DFT results

Calculations on an O vacancy in amorphous In2O3 (in cells of 150 atoms) with HSE06 (remark: a learned potential made the glass; probably too shallow; leaves out levels buried in the valence band; some of its traps are shallow in r2SCAN, and may ionise in a larger cell) yield a SD over sites of the filled KS defect level, q = 0 of 0.33 eV.